First-principles data

Crystal	Symmetry	Functional	Remark	Result
SrCuO2	P42/mmc	hybrid DFT (HSE06)	-	largest local moment 0.62 μB; magnetisation μ$_{0M}$ 0.00 T
SrNb	P2$_1$/c, monoclinic	DFT (r2SCAN)	the magnetic order is undecided	largest local moment 0.05 μB; magnetisation μ$_{0M}$ 0.00 T; absolute DOS spin polarization at E$_F$ 4 %
FeRh3Al4	Im-3m	DFT (r2SCAN)	the magnetic order is undecided	largest local moment 0.71 μB; magnetisation μ$_{0M}$ 0.00 T; absolute DOS spin polarization at E$_F$ 0.00 %; energetic preference for ferromagnetism over the lowest-lying alternative ordering -4 meV per magnetic atom
Co$_2$Te$_3$	P6$_3$/mcm, hexagonal	r2SCAN+rVV10	-	largest local moment 1.21 μB; magnetisation μ$_{0M}$ 0.06 T; absolute DOS spin polarization at E$_F$ 38 %; energetic preference for ferromagnetism over the lowest-lying alternative ordering -16.6 meV per magnetic atom
Fe$_3$O$_3$(OH)$_3$·H$_2$O	P2$_1$2$_1$2$_1$, orthorhombic	r2SCAN+U+rVV10	-	largest local moment 3.93 μB; magnetisation μ$_{0M}$ 0.00 T; energetic preference for ferromagnetism over the lowest-lying alternative ordering -157 meV per magnetic atom
YNbCo	P4/nmm, tetragonal	DFT (r2SCAN)	-	largest local moment 1.49 μB; magnetisation μ$_{0M}$ 0.00 T; absolute DOS spin polarization at E$_F$ 0.00 %; energetic preference for ferromagnetism over the lowest-lying alternative ordering -59 meV per magnetic atom
Ti$_4$FeC$_5$	I4/m, tetragonal	DFT (r2SCAN)	-	largest local moment 2.43 μB; magnetisation μ$_{0M}$ 0.00 T; absolute DOS spin polarization at E$_F$ 0.00 %; energetic preference for ferromagnetism over the lowest-lying alternative ordering -52 meV per magnetic atom
SrSc$_3$As$_3$	C2/m, monoclinic	DFT (r2SCAN)	the magnetic order is undecided	largest local moment 0.07 μB; magnetisation μ$_{0M}$ 0.01 T; absolute DOS spin polarization at E$_F$ 9 %; energetic preference for ferromagnetism over the lowest-lying alternative ordering 0.0 meV per magnetic atom
Ni$_2$TiSiO$_6$	C2/c, monoclinic	r2SCAN+U	-	largest local moment 1.71 μB; magnetisation μ$_{0M}$ 0.00 T; energetic preference for ferromagnetism over the lowest-lying alternative ordering -16 meV per magnetic atom
CoGa2O5	C2/m	r2SCAN+U	-	largest local moment 1.08 μB; magnetisation μ$_{0M}$ 0.00 T; energetic preference for ferromagnetism over the lowest-lying alternative ordering -12 meV per magnetic atom
YNi$_2$C$_2$	Cm, monoclinic	DFT (r2SCAN)	the magnetic order is undecided	largest local moment 0.56 μB; magnetisation μ$_{0M}$ 0.05 T; absolute DOS spin polarization at E$_F$ 22 %; energetic preference for ferromagnetism over the lowest-lying alternative ordering 0.0 meV per magnetic atom
CoS	Pa$\bar{3}$, cubic	DFT (r2SCAN)	-	largest local moment 2.21 μB; magnetisation μ$_{0M}$ 0.00 T; energetic preference for ferromagnetism over the lowest-lying alternative ordering -158.8 meV per magnetic atom